First-principles data

clean bixbyite-type In2O3(111), etch step *OH + *OH → *O + H2O(g) (H2O forming from OH and a neighbouring OH; once the site has reacted with 2 HBr), 1.78 nm² cell | HSE06-D3(BJ)//r²SCAN+rVV10 | theoretical gap of the thin slab with its surface states (at the transition state): 2.38 eV | theoretical gap of the thin slab with its surface states (after the step, with any gaseous product gone): 2.36 eV | highest occupied level of the slab (after the step, with any gaseous product gone, relative to vacuum): -7.59 eV | lowest unoccupied level of the slab (after the step, with any gaseous product gone, relative to vacuum): -5.23 eV